First-principles data

Calculations on pyridine adsorbed on GaN(10-10), with one NH2 on each top Ga and one H on each top N (coverage 1.01 per nm², intact) with RPBE-D3//r2SCAN+rVV10 (remark: not checked against measurements) yield an adsorption energy E_ads (negative = exothermic) of -0.50 eV. Calculations on the gas-phase formation of WH₂(CH₃)₄ and BH₂CH₃ from WH(CH₃)₅ and BH₃ via ligand exchange with r2SCAN-D4//ωB97X-D3(BJ) (remark: not checked against measurements) yield a Δ_rH(298 K) of -66.6 kJ mol⁻¹. With harmonic transition-state theory on rev-vdW-DF2, we obtain for the reaction CF2CCHCCF* → CCCHCCF2* + F* on Al/Cu-terminated θ-CuAl2(101) (remark: this method missed its lab check on barriers; the surface itself rearranges) a lg(k_fwd/s⁻¹) at 200 °C of 6.8, a lg(k_fwd/s⁻¹) at 300 °C of 8.0, a lg(k_fwd/s⁻¹) at 400 °C of 8.8, a log₁₀(k_−1/s⁻¹), reverse step, per site with θ = 1 for each reacting adsorbate, T = 300 °C of -9.0 and a log10 of the reactive uptake coefficient per gas-surface collision at T = 300 °C of 0.0. With r2SCAN ΔSCF on r2SCAN+rVV10 geometries, we obtain for a Cl atom (bonded to Hf; Cl-Hf 2.37 Å; one of 2 alike) of intact adsorbed HfCl4 on unpassivated Si(111) surface in the 2×2 adatom–rest-atom structure (coverage 0.65 per nm²) (remark: not checked against measurements; the real surface's full reconstruction is left out; partly dissociated, with a bond stretched by over 18%; at best metastable, as a reacted form is lower) a Cl 2p3/2 binding energy shift relative to Cl bonded to Hf in gas-phase HfCl₄ of -2.61 eV, an initial-state term of ΔE_B(Cl 2p3/2) relative to Cl attached to Hf in HfCl₄ gas of -0.76 eV and a final-state component ΔE_final of the Cl 2p3/2 shift from Cl bonded to Hf in HfCl₄ gas of -1.85 eV. With HSE06 ΔSCF on r2SCAN+rVV10 geometries, we obtain for a C atom (bonded to 2 C and F) of intact adsorbed hexafluorobutadiene on clean m-HfO₂(001) (coverage 0.95 per nm²) (remark: not checked against measurements; the surface is metastable, as it has a lower form; at best metastable, as a reacted form is lower; a bond of the surface opens) a core-level C 1s binding-energy shift relative to C bonded to 2 C and F in gaseous C₄F₆ of -1.29 eV. With r2SCAN+rVV10, we obtain for ZnEt2 adsorbed on hydroxylated α-Al2O3(1-102), with 4.1 terminal OH and 4.1 bridging OH per nm² (coverage 0.82 per nm², intact) a net atoms-in-molecules (Bader) charge on the adsorbate of -0.07 e and a vacuum level shift ΔE_vac due to adsorption of 0.14 eV. Calculations on a C atom (in C5H5MgO3; bonded to H, 2 C and Mg) of the adsorbed product of the step O-Mg(C5H5)* + O3 → O-Mg(C5H5O3)* (earlier: MgCp2 binds at O-H and loses Cp as CpH) on α-cristobalite SiO2(101) with 4.9 single silanols per nm² (coverage 0.61 per nm²) with r2SCAN+rVV10 (remark: the product may have lower forms) yield an interatomic distance between bonded C and H atoms of 1.09 angstrom, a minimum C–C bond length of 1.47 angstrom, a longest C–C bond length of 1.52 angstrom, an interatomic distance between bonded C and Mg atoms of 2.19 angstrom and a height relative to the topmost heavy atom of the surface before adsorption of 1.8 angstrom. Calculations on ruthenium monosilicide (RuSi) (Pm3̄m) (in shear on (110) along [001], other stresses relaxed) with r2SCAN yield an effective elastic constant of the slowest sound wave at shear strain γ = 7% of 81.2 GPa and an effective elastic constant of the slowest sound wave at shear strain γ = 10.5% of 73.6 GPa. Calculations on an O atom (neighbours Ga at 1.85 Å (which has 4 O), Ga at 1.88 Å (5 O), Ga at 1.93 Å (4 O); 2.61 Å from the defect) at an O vacancy (charge 0; the missing O was bonded to 2 Ga and 1 Zn; nearest metals Ga at 1.4 Å, Zn at 1.7 Å, Ga at 1.8 Å, Zn at 3.3 Å and Ga at 3.5 Å) in amorphous gallium zinc oxide with an atomic Ga:Zn ratio of 2:1 (1 eV broadening, energy scale calibrated to ZnO's measured peak) with r2SCAN with a full core hole (remark: not checked against measurements; a learned potential made the glass) yield an O K-edge XANES peak height (absolute cross section, peak 1 of 3) of 1.11 Mb, a σ_peak (O K-edge, 2nd of 3 peaks) of 0.82 Mb and an O K-edge XANES peak cross-section (peak 3 of 3) of 0.73 Mb. With LAK + Landauer transport, we obtain for the F-decorated Σ3(111)/[11̄0] coherent twin GB in fcc-Ir (substituting for Ir, 3.12 solute atoms per nm²) (remark: the same calculation in r2SCAN missed its lab check on pure metals' clean boundaries; may not be converged) a solute contribution to the specific grain boundary resistance of 0.284 fΩ m², a RA of 0.384 fΩ m², a mean electron reflectivity of 41.6 % and a conductance per area from the Landauer formula of 1.084 ×10¹⁵ S/m². With LAK on r2SCAN+rVV10 geometries, we obtain for 2H-phase WSe₂ (P63/mmc) with 4.17% Mn-for-W substitution (dopant concentration 6.7×10²⁰ cm⁻³) (bulk layered crystal, periodic array of neutral dopants, at the undoped r2SCAN+rVV10 lattice, site symmetry mm2, no spin-orbit coupling) (remark: not checked against measurements; another form is close in energy, and other methods may prefer it; the valence band edge is ill-defined) an energy shift on doping of the lowest component of the split valence band maximum in the majority-spin channel of -0.217 eV, a spectral wt. (lowest VB-edge sublevel, maj. spin) of 57 %, an energy of the second-lowest majority-spin VBM-derived level relative to the undoped VBM of 0.222 eV, a spectral weight of the second-lowest majority-spin level derived from the valence-band edge of 25 %, a doping shift of level 3 (counted upward in energy) of the split VBM, majority spin of 0.680 eV and a majority-spin spectral weight of the third-lowest level of the split top of the valence band of 13 %. With G0W0@ωB97X-D3(BJ)//ωB97X-D3(BJ), we obtain for gaseous aniline an ionisation energy of occupied level 1, counted from the highest, degenerate levels grouped of 8.0 eV, an ionisation energy of occupied level 2, counted from the highest, degenerate levels grouped of 9.1 eV, an ionisation energy of occupied level 3, counted from the highest, degenerate levels grouped of 11.2 eV, an ionisation energy of occupied level 4, counted from the highest, degenerate levels grouped of 12.1 eV, an ionisation energy of occupied level 5, counted from the highest, degenerate levels grouped of 12.6 eV and an ionisation energy of occupied level 6, counted from the highest, degenerate levels grouped of 13.1 eV. With r2SCAN, we obtain for a Zn atom (bonded to 5 O; 3.83 Å from the defect) at interstitial H (charge -1; as H on metal; nearest metals Ga at 1.6 Å, Zn at 1.8 Å, Ga at 2.8 Å, Ga at 2.9 Å and In at 3.1 Å) in amorphous 1:4:1 indium-gallium-zinc oxide (remark: not checked against measurements; a learned potential made the glass; usually not the lowest form at this charge; includes a lasting rearrangement of the glass; without the cell's charged background, about 0.2 eV higher per unit of positive charge; with the core hole its sign may differ) a Zn 1s BE shift (initial state only) vs. mean Zn BE of the defect-free film of -0.67 eV and a defect-induced initial-state shift in the Zn 1s binding energy of the same atom of -0.13 eV. Calculations on substitutional iron on the silicon site in 3C-silicon carbide (F4̄3m) (charge +2, 2 unpaired electrons) with HSE06 (partly with r2SCAN force constants) + T-matrix (remark: not checked against measurements; the defect's scattering is probably a little low; a charged defect's resonance can depend on the cell's size; leaves out scattering by the defect's spin or reorientation; from a small supercell, whose images affect the defect strongly) yield a frequency of the lowest phonon-scattering resonance, sharp or broad, determined from scattering phase shifts of 6.6 THz. Calculations on the reaction N-H* + N-SiH(NMe2)2* → (N)2SiH(NMe2)* + HNMe2 (later ligand exchange; following N-H* + SiH(NMe2)3 → N-SiH(NMe2)2* + HNMe2; the grafted Si is bonded to one NH of the surface) on β-Si₃N₄(0001) substrate with reactive-site densities of 6.0 NH₂/nm² and 6.0 NH/nm² (1.50 nm² cell) with RPBE//r2SCAN+rVV10 (remark: r2SCAN+rVV10 missed its lab check on barriers; a lower path may exist; may be largely strain) yield an activation barrier, largest rise from a minimum to a saddle of 2.31 eV and a barrier of the reverse reaction, largest rise from a local minimum to a saddle point of 1.57 eV. Calculations on Ag diffusion along the coincidence interface of Cu(111) with bcc Ta(110) (matched at 14:10 surface cells, rotated by 10.2°, Ta strained by 3.1% and -2.7%) with r2SCAN (remark: this method missed its lab check; an idealized interface) yield a ΔE_seg (reference: most stable solute site in bulk Cu, negative = segregation favored) of -0.17 eV. With rev-vdW-DF2, we obtain for Ru(dmpd) adsorbed on Ru(10-15) precovered with 13.3 O per nm² (1.35 nm² cell, dmpd: 2,4-dimethylpentadienyl) (remark: this method missed its lab check on clean surfaces; the search may have missed a lower arrangement of the layer; it binds differently on the clean surface) a weakening of adsorption relative to the clean surface (positive if weaker) of 1.97 eV. Calculations on the reaction NiCp(NO)* → Ni(NO)* + (Cp)* on Ni-terminated δ-Ni2Si(100) (axes b < a < c) precovered with 5.7 CH3 per nm² (1.05 nm² cell) with harmonic transition-state theory on RPBE//rev-vdW-DF2 (remark: the layer rearranges into a higher form than its reference, and a lower one may exist; may be too fast, as any rise to the separated fragments isn't counted; the reactant is unbound in this method, so this means little) yield a lg(k_fwd/s⁻¹) at 200 °C of -1.9, a lg(k_fwd/s⁻¹) at 300 °C of 0.9 and a lg(k_fwd/s⁻¹) at 400 °C of 2.9. Calculations on a surface Zn atom (bonded to 2 O and F, and to Cl of the adsorbate; 1.2 Å below the adsorbate-free surface's top heavy atom) beside reacted SiH2Cl2 (split into ClFH2Si (with F from the slab, with no bond to the surface) and Cl (on Zn)) on fluorinated w-ZnO(101̄0), 11.9 F nm⁻² (coverage 0.75 per nm²) with r2SCAN+rVV10 (remark: the surface is metastable, as it has a lower form; other products may be lower) yield a length of the shortest zinc–oxygen bond of 1.90 angstrom, a distance from Zn to its farthest bonded O neighbor of 2.08 angstrom, an interatomic distance between bonded Zn and F atoms of 1.96 angstrom and a surface–adsorbate Zn–Cl bond length of 2.30 angstrom. With optB88-vdW on rev-vdW-DF2 geometries, we obtain for an ordered monolayer of the phosphonic acid C2H7O3P (R-PO(OH)2 → RPO3H* + ½ H2, R = ethyl) on bare Ta(110) (4.35 molecules per nm², 1 per cell) (remark: not checked against measurements) a SAM formation energy per molecule vs the unfunctionalized surface and gas-phase precursor (negative if exothermic) of -3.37 eV. With r2SCAN, we obtain for an N vacancy with added 2 F near the interface of Al2SiO5 on GaN(0001) (1.5 Å into the GaN from interface 1, the Ga face, (0001), of GaN against Al2SiO5) (remark: one site in one model; the defect moves or rebonds away from this site; includes a wider rearrangement of the stack; not checked against measurements) an E_b relative to 2 isolated F atoms (E_b > 0 if bound), E_F at the valence band maximum of GaN of 5.61 eV and a binding energy of 2 F atoms with respect to free atoms, positive for bound, Fermi level at the middle of the GaN band gap of 7.98 eV. Calculations on NH₂NH adsorbed on Rh(211) precovered with hexafluoroacetylacetonate at 1.7 per nm² (1.78 nm² cell, hfac: hexafluoroacetylacetonate) with r2SCAN+rVV10//rev-vdW-DF2 (remark: the same calculation in rev-vdW-DF2 missed its lab check on clean surfaces; the layer rearranges into a higher form than its reference, and a lower one may exist; the layer has a lower arrangement that the search missed; the search may have missed a lower arrangement of the layer; the slab's lower magnetic state isn't used; the clean surface's cell may differ in width) yield a weakening of adsorption relative to the clean surface (positive if weaker) of -0.15 eV. Calculations on an O atom (neighbours Zn at 1.92 Å (which has 4 O), Zn at 2.13 Å (5 O), In at 2.19 Å (6 O), In at 2.24 Å (5 O)) in amorphous In-Zn oxide (In:Zn = 1:2) (defect-free, quenched sample 4, 1 eV broadening, energy scale calibrated to ZnO's measured peak) with LAK with a full core hole on r2SCAN geometries (remark: not checked against measurements; a learned potential made the glass) yield an O K-edge XANES peak height (absolute cross section, peak 1 of 4) of 0.99 Mb, a σ_peak (O K-edge, 2nd of 4 peaks) of 0.55 Mb, an O K-edge XANES peak cross-section (peak 3 of 4) of 0.62 Mb and an O K-edge XAS peak cross-section (peak 4 of 4) of 0.40 Mb. With B2GP-PLYP-D3(BJ)//ωB97X-D3(BJ), we obtain for gaseous PtCp2 (name: bis(cyclopentadienyl)platinum) (remark: not checked against measurements) a vertical IP of 6.71 eV, a vertical electron affinity EA_v of 0.13 eV, an adiabatic electron affinity (anion optimises to a rearranged structure) of 1.03 eV and a vertical detachment energy of the rearranged anion of 1.64 eV.